HSE06 gives a random alloy of Zr0.486Ce0.514O2 (space group Fm-3m) a calculated fundamental gap including spin–orbit effects of 3.32 eV. HSE06 gives a substitutionally disordered alloy of Ag0.375Cu0.625GaSe2 (space group I-42d) a calculated fundamental gap including spin–orbit effects of 1.27 eV and a calculated band gap bowing parameter of 0.28 eV. HSE06 predicts that a substitutionally disordered alloy of Zr0.071Sn0.929O2 (space group P4_2/mnm) has a calculated fundamental gap including spin–orbit effects of 3.09 eV and a calculated band gap bowing parameter of -0.98 eV. HSE06 gives a substitutionally disordered alloy of Ba3V0.5P1.5O8 (space group R-3m) a calculated fundamental gap including spin–orbit effects of 5.40 eV.